Crystal & Case & Functional & Remark & Result \\
\hline
InGaZnO$_4$ quenched into the amorphous state at 270 K ps⁻¹ & Zn atom (bonded to 3 O; to 5 O without the defect; 2.27 Å from the defect) at an O vacancy holding one H (charge +1; as H on metal; the missing O was bonded to 1 In and 2 Zn; nearest metals Zn at 1.8 Å, In at 2.2 Å, Zn at 2.3 Å, In at 2.8 Å and Ga at 3.1 Å) & LAK on r2SCAN geometries & such values missed their lab check; a learned potential made the glass; includes a lasting rearrangement of the glass & C_Q(⁶⁷Zn) 49.0 MHz \\
amorphous ternary oxide containing indium and zinc in a mole ratio of 1 to 3 & Zn atom (bonded to 4 O; 2.66 Å from the defect) at interstitial H (charge -1; as H on metal; nearest metals Zn at 1.7 Å, Zn at 1.7 Å, Zn at 2.6 Å, Zn at 2.6 Å and Zn at 2.7 Å) & LAK on r2SCAN geometries & such values missed their lab check; a learned potential made the glass; usually not the lowest form at this charge & C_Q(⁶⁷Zn) 14.7 MHz \\
amorphous In-Ga-Zn-O (In:Ga:Zn = 1:3:2) & Zn atom (bonded to 4 O; 3.05 Å from the defect) at an O vacancy (charge +2; the missing O was bonded to 3 Ga; nearest metals Ga at 1.9 Å, Ga at 1.9 Å, Ga at 2.4 Å, Zn at 2.7 Å and Zn at 3.1 Å) & LAK on r2SCAN geometries & such values missed their lab check; a learned potential made the glass; the sign means little, as η is near 1 & C_Q(⁶⁷Zn) 28.7 MHz \\
amorphous In-Ga-Zn-O (In:Ga:Zn = 4:2:3) & Zn atom (bonded to 4 O at 1.93 to 2.01 Å), pristine structure from quench run 1 & r2SCAN with semicore states & such values missed their lab check; a learned potential made the glass; the sign means little, as η is near 1 & C_Q(⁶⁷Zn) -14.2 MHz \\
amorphous In-Ga-Zn-O (In:Ga:Zn = 1:1:2) & Zn atom (bonded to 3 O; 2.45 Å from the defect) at interstitial H (charge -1; as a hydroxyl; nearest metals Ga at 2.3 Å, Zn at 2.4 Å, Zn at 2.5 Å, Ga at 2.6 Å and In at 2.8 Å) & LAK on r2SCAN geometries & such values missed their lab check; a learned potential made the glass; metals trap two of the electrons, and in HSE06 such forms are almost never as stable as charge +1; includes a lasting rearrangement of the glass & C_Q(⁶⁷Zn) 52.7 MHz \\
amorphous ternary oxide containing gallium and zinc in a mole ratio of 2 to 1 & Zn atom (bonded to 4 O at 1.90 to 1.99 Å), pristine structure from quench run 1 & DFT (r2SCAN) & such values missed their lab check; a learned potential made the glass & C_Q(⁶⁷Zn) 18.8 MHz; η (EFG) 0.65 \\
amorphous ternary oxide containing gallium and zinc in a mole ratio of 1 to 5 & Zn atom (bonded to 4 O; 3.73 Å from the defect) at an O vacancy (charge 0; the missing O was bonded to 2 Ga and 1 Zn; nearest metals Ga at 1.4 Å, Ga at 1.6 Å, Zn at 1.7 Å, Zn at 3.3 Å and Zn at 3.4 Å) & DFT (r2SCAN) & such values missed their lab check; a learned potential made the glass & C_Q(⁶⁷Zn) -23.5 MHz; η (EFG) 0.70 \\
amorphous In-Ga-Zn-O (In:Ga:Zn = 2:1:1) & Zn atom (bonded to 3 O; 3.93 Å from the defect) at interstitial H (charge +1; as a hydroxyl; nearest metals Zn at 2.4 Å, Ga at 2.5 Å, In at 2.6 Å, In at 2.7 Å and In at 2.7 Å) & DFT (r2SCAN) & such values missed their lab check; a learned potential made the glass & C_Q(⁶⁷Zn) 54.9 MHz; η (EFG) 0.13 \\
amorphous In-Ga-Zn oxide (In:Ga:Zn = 3:1:2) & Zn atom (bonded to 4 O; 2.90 Å from the defect) at interstitial H (charge -1; as H on metal; nearest metals Zn at 1.7 Å, In at 2.0 Å, Ga at 2.9 Å, Zn at 2.9 Å and Zn at 3.2 Å) & DFT (r2SCAN) & such values missed their lab check; a learned potential made the glass; usually not the lowest form at this charge & C_Q(⁶⁷Zn) -19.7 MHz; η (EFG) 0.86 \\
amorphous In-Ga-Zn oxide (In:Ga:Zn = 10:1:1) & Zn atom (bonded to 5 O at 2.00 to 2.34 Å), defect-free, quenched sample 3 & LAK on r2SCAN geometries & such values missed their lab check; a learned potential made the glass & C_Q(⁶⁷Zn) -8.4 MHz \\
amorphous In-Ga-Zn-O (In:Ga:Zn = 5:1:3) & Zn atom (bonded to 4 O at 1.91 to 2.31 Å), pristine structure from quench run 4 & HSE06 on r2SCAN geometries & such values missed their lab check; a learned potential made the glass & C_Q(⁶⁷Zn) 35.8 MHz \\
amorphous In-Ga-Zn oxide (In:Ga:Zn = 1:2:1) & Zn atom (bonded to 4 O; 2.70 Å from the defect) at an O vacancy (charge +2; the missing O was bonded to 3 Ga; nearest metals Ga at 2.0 Å, Ga at 2.1 Å, Ga at 2.2 Å, Zn at 2.7 Å and Zn at 3.1 Å) & DFT (r2SCAN) & such values missed their lab check; a learned potential made the glass & C_Q(⁶⁷Zn) 35.2 MHz; η (EFG) 0.38 \\
amorphous In-Ga-Zn-O (In:Ga:Zn = 2:1:3) & Zn atom (bonded to 4 O; to 3 O without the defect; 3.04 Å from the defect) at an O vacancy (charge 0; the missing O was bonded to 2 In, 1 Ga and 1 Zn; nearest metals In at 1.9 Å, In at 2.2 Å, Ga at 2.4 Å, Zn at 3.0 Å and Zn at 3.4 Å) & LAK on r2SCAN geometries & such values missed their lab check; a learned potential made the glass; includes a lasting rearrangement of the glass & C_Q(⁶⁷Zn) -28.3 MHz \\
amorphous In-Ga-Zn-O (In:Ga:Zn = 1:1:4) & Zn atom (bonded to 4 O; 2.65 Å from the defect) at interstitial H (charge -1; as a hydroxyl; nearest metals Ga at 2.5 Å, Zn at 2.7 Å, In at 2.8 Å, Ga at 3.4 Å and Zn at 3.6 Å) & HSE06 on r2SCAN geometries & such values missed their lab check; a learned potential made the glass; metals trap two of the electrons, and in HSE06 such forms are almost never as stable as charge +1; includes a lasting rearrangement of the glass & C_Q(⁶⁷Zn) 32.2 MHz \\
amorphous ternary oxide containing gallium and zinc in a mole ratio of 1 to 1 & Zn atom (bonded to 4 O at 1.93 to 2.21 Å), pristine structure from quench run 1 & HSE06 on r2SCAN geometries & such values missed their lab check; a learned potential made the glass; the sign means little, as η is near 1 & C_Q(⁶⁷Zn) 29.4 MHz \\
amorphous In-Ga-Zn-O (In:Ga:Zn = 5:1:6) & Zn atom (bonded to 4 O; to 5 O without the defect; 2.27 Å from the defect) at an O vacancy (charge 0; the missing O was bonded to 2 In, 1 Ga and 1 Zn; nearest metals Ga at 1.6 Å, In at 1.8 Å, Zn at 2.3 Å, In at 2.7 Å and In at 3.5 Å) & DFT (r2SCAN) & such values missed their lab check; a learned potential made the glass & C_Q(⁶⁷Zn) 42.1 MHz; η (EFG) 0.73 \\